harmonic transition-state theory on r2SCAN+rVV10//rev-vdW-DF2 predicts that the surface reaction CCCCC_ads → CCCC_ads + C_ads at the Al/Co-terminated (110) surface of CoAl (remark: the same calculation in rev-vdW-DF2 missed its lab check on barriers; the slab's lower magnetic state isn't used) has a log10 of the forward rate constant in s⁻¹ (200 °C) of -1.5, a log10 of the forward rate constant in s⁻¹ (300 °C) of 1.1, a log10 of the forward rate constant in s⁻¹ (400 °C) of 2.9 and a log10 of the backward rate constant in s⁻¹ (300 °C, per site at unit coverages) of -2.1.